F on O's site in amorphous InGaZnO4, at an O site originally bonded to Zn at 1.91 Å, In at 2.09 Å, In at 2.18 Å, In at 2.27 Å
functional: HSE06 (relaxed in HSE06)
remark: a learned potential made the glass; not checked against measurements; one site in one model
(+/−) CTL below the CBM: -0.38 eV